DFT results

Task: estimate the WC result for cubic RbPbBr3 (under 6 GPa pressure).
Answer: mean electron effective mass 0.12 electron masses

Task: estimate the PBE result for lead zirconium tin oxide (Pb3Zr2SnO9) in #38.
Answer: mean electron effective mass 0.39 electron masses

Q: What does r2SCAN give for gallium aluminum antimonide (Ga6AlSb7) in #44 (under 6 GPa pressure) (remark: doubtful)?
A: The mean electron effective mass is 0.14 electron masses.

Task: estimate the PBE+D3 result for AuBr in I41/amd.
Answer: mean electron effective mass 0.80 electron masses

Task: estimate the PBEsol result for NaLiTaNbO6 in R3 (+0.75% biaxial strain in the (0001) plane).
Answer: mean electron effective mass 0.99 electron masses

Task: estimate the r2SCAN result for lithium gallium molybdenum oxide (LiGaMo2O8) in #2 (-2.4% (010) biaxial strain).
Answer: mean electron effective mass 4.81 electron masses

Task: estimate the LDA result for sodium silver copper fluoride (NaAgCuF4) in #7 ([010]–[001] shear strain: +6.75%) (remark: doubtful).
Answer: mean electron effective mass 2.69 electron masses

Task: estimate the PBE result for Sn4SSe3 in Pm (+2% uniaxial strain along [001], other dimensions held) (remark: doubtful).
Answer: mean electron effective mass 0.16 electron masses

Task: estimate the r2SCAN result for ordered Hf0.25Zr0.25Ti0.5O2 in #35 (uniaxial strain ∥ [100]: -0.5%) (remark: doubtful).
Answer: mean electron effective mass 3.82 electron masses

Q: What does r2SCAN give for the Fe-Ga compound FeGa3 in #136 (in the unit cell of OsGa3) (remark: doubtful)?
A: The mean electron effective mass is 1.81 electron masses.

When unstrained BaTiO3 (P4mm) is measured, the electron mass is 6.5 m_e.
Task: estimate the LDA result for BaTiO3 in Amm2 (+3% uniaxial strain along [100]).
Answer: mean electron effective mass 0.82 electron masses

Q: What does PBEsol give for HfZr2O6 in Immm?
A: The mean electron effective mass is 0.80 electron masses.

Task: estimate the PBEsol result for Cs2InScH6 in Fm-3m.
Answer: mean electron effective mass 0.79 electron masses

Task: estimate the PBEsol result for gallium aluminum antimonide (Ga2AlSb3) in #44.
Answer: mean electron effective mass 0.03 electron masses

Q: What does LDA give for lead bismuth tantalum oxide (Pb2BiTaO6) in #38 ([001]–[100] shear strain: +1.12%)?
A: The mean electron effective mass is 0.50 electron masses.

Task: estimate the PBE result for ordered In0.25Sc0.5Al0.25N in #115.
Answer: mean electron effective mass 0.30 electron masses

Task: estimate the PBEsol result for potassium bismuth tin oxide (KBiSn2O6) in #123.
Answer: mean electron effective mass 0.35 electron masses

Q: What does PBEsol give for ZrSiO4 in #187?
A: The mean electron effective mass is 0.67 electron masses.

Task: estimate the LDA result for calcium lead fluoride (CaPbF4) in #123.
Answer: mean electron effective mass 0.82 electron masses

As measured, unstrained SiC (zincblende, F-43m) has an electron mass of 0.31 m_e.
Q: What does r2SCAN give for 3C-SiC (+1.5% strain along [110], no Poisson relaxation) (remark: doubtful: the result may have an error that comes from the set-up or the analysis)?
A: The mean electron effective mass is 0.30 electron masses.

Task: estimate the WC result for GaAl2N2P in #4 (remark: doubtful).
Answer: mean electron effective mass 0.23 electron masses

Task: estimate the PBE+D3(BJ) result for orthorhombic SiP2 in #55 ([010]–[001] shear strain: +1.5%).
Answer: mean electron effective mass 0.30 electron masses

Q: What does LAK give for InAl2P2As in #156 ([1-100]–[11-20] shear strain: +1.12%) (remark: doubtful)?
A: The mean electron effective mass is 0.38 electron masses.

Q: What does PBEsol give for cesium lead tin iodide (Cs2PbSnI6) in #83 (-3% (001) biaxial strain)?
A: The mean electron effective mass is 0.12 electron masses.

Q: What does r2SCAN+rVV10 give for cesium lead cadmium bromide (Cs2PbCdBr6) in #25 (remark: doubtful)?
A: The mean electron effective mass is 0.32 electron masses.

As measured, GaSe (hexagonal, P63/mmc) at ambient pressure has an electron mass of 0.5 m_e (in the basal plane).
Q: What does BLYP+D3 give for β-GaSe (under 1.5 GPa pressure) (remark: doubtful: the gap is so narrow that the bands may be inverted)?
A: The mean electron effective mass is 0.06 electron masses.

Task: estimate the PBE result for lithium silver iodide (LiAg3I4) in #12.
Answer: mean electron effective mass 0.34 electron masses

Task: estimate the rSCAN result for ordered Sn0.5GeSi1.5N4 in #5.
Answer: mean electron effective mass 0.32 electron masses

Task: estimate the mBJ result for magnesium vanadium oxide (MgV2O6) in #12 (under 2 GPa pressure) (remark: doubtful).
Answer: mean electron effective mass 1.70 electron masses

Q: What does mBJ give for ordered HfS1.5Se0.5 in #156 (under 8 GPa pressure)?
A: The mean electron effective mass is 0.54 electron masses.

Task: estimate the PBEsol result for Li6CaCl8 in Fm-3m.
Answer: mean electron effective mass 0.45 electron masses

Task: estimate the PBEsol result for ordered Ge0.2Si0.8C in #82 (remark: doubtful).
Answer: mean electron effective mass 0.30 electron masses